{"formula": "scandium bismuth sulfide Sc4BiS2", "sg": "Pnma", "xc": "r²SCAN", "modulus of rigidity (G) [GPa]": 46, "E [GPa]": 117}
{"formula": "SrZrGe2O7", "sg": "C2", "xc": "r²SCAN+rVV10", "modulus of rigidity (G) [GPa]": 53, "E [GPa]": 137}
{"formula": "NiAs-type TiAs", "xc": "r²SCAN+rVV10", "modulus of rigidity (G) [GPa]": 74, "E [GPa]": 186}
{"formula": "intermetallic Ni7Zn2Ga3", "sg": "Fmmm", "xc": "r²SCAN", "modulus of rigidity (G) [GPa]": 73, "E [GPa]": 193}
{"formula": "scandium molybdenum boride ScMoB2", "sg": "Amm2", "xc": "r²SCAN", "modulus of rigidity (G) [GPa]": 169, "E [GPa]": 398}
{"formula": "MnGeO3 ilmenite", "xc": "r²SCAN+rVV10", "modulus of rigidity (G) [GPa]": 67, "E [GPa]": 179}
{"formula": "Ag3GeS4", "sg": "I-42m", "xc": "r²SCAN+rVV10", "modulus of rigidity (G) [GPa]": 12, "E [GPa]": 35}
{"formula": "Cu2MgSiTe4", "sg": "I-4", "xc": "r²SCAN+rVV10", "modulus of rigidity (G) [GPa]": 22, "E [GPa]": 58}
{"formula": "As4S5", "sg": "P21/m", "xc": "r²SCAN+rVV10", "modulus of rigidity (G) [GPa]": 9, "E [GPa]": 21}
{"formula": "intermetallic Ca2Pd2In", "sg": "C2/c", "xc": "r²SCAN+rVV10", "modulus of rigidity (G) [GPa]": 27, "E [GPa]": 71}
{"formula": "lithium cerium sulfide LiCe3S6", "sg": "Cmc21", "xc": "r²SCAN+rVV10", "modulus of rigidity (G) [GPa]": 29, "E [GPa]": 75}
{"formula": "PdCuZn3", "sg": "Pnma", "xc": "r²SCAN", "modulus of rigidity (G) [GPa]": 42, "E [GPa]": 114}
{"formula": "intermetallic Hf3Co", "sg": "Cmcm", "xc": "r²SCAN", "modulus of rigidity (G) [GPa]": 40, "E [GPa]": 108}
{"formula": "intermetallic HfMnNi6", "sg": "P63/mmc", "xc": "r²SCAN", "modulus of rigidity (G) [GPa]": 87, "E [GPa]": 226}
{"formula": "Zr3Ru5Si2", "sg": "P4/mbm", "xc": "r²SCAN", "modulus of rigidity (G) [GPa]": 112, "E [GPa]": 286}
{"formula": "manganese tantalum selenide Mn2TaSe6", "sg": "C2/m", "xc": "r²SCAN+rVV10", "modulus of rigidity (G) [GPa]": 22, "E [GPa]": 55}
{"formula": "intermetallic CaPdHg5", "sg": "P4/mmm", "xc": "r²SCAN", "modulus of rigidity (G) [GPa]": 15, "E [GPa]": 41}
{"formula": "intermetallic Cu31Ag9", "sg": "P1", "xc": "r²SCAN", "modulus of rigidity (G) [GPa]": 42, "E [GPa]": 115}
{"formula": "ThW2Si2C", "sg": "P4/mmm", "xc": "r²SCAN", "modulus of rigidity (G) [GPa]": 113, "E [GPa]": 288}
{"formula": "γ-Ag5Zn8", "xc": "r²SCAN", "modulus of rigidity (G) [GPa]": 55, "E [GPa]": 141}
{"formula": "SrPd2Zn2", "sg": "I4/mmm", "xc": "r²SCAN+rVV10", "modulus of rigidity (G) [GPa]": 31, "E [GPa]": 83}
{"formula": "intermetallic Ca2Ir", "sg": "I4/mcm", "xc": "r²SCAN", "modulus of rigidity (G) [GPa]": 27, "E [GPa]": 70}
{"formula": "intermetallic TaW", "sg": "Fd-3m", "xc": "r²SCAN", "modulus of rigidity (G) [GPa]": 75, "E [GPa]": 205}
{"formula": "La9InTe14", "sg": "P1", "xc": "r²SCAN+rVV10", "modulus of rigidity (G) [GPa]": 18, "E [GPa]": 48}